Computed values

At the r²SCAN ΔSCF level, a complex of a F dopant on an O site and a vacancy on the O sublattice in α-Al₂O₃ (charge +1, atom: F with 4 Al at 1.92 to 2.17 Å, part of the defect) (remark: such values missed their lab check, which had only other elements) shows a core-level F 1s binding-energy shift (relative to F on O's site at charge +1) of -0.25 eV, an initial-state part of the F 1s shift (relative to F on O's site at charge +1) of -0.10 eV and a final-state (screening) part of the F 1s shift (relative to F on O's site at charge +1) of -0.15 eV.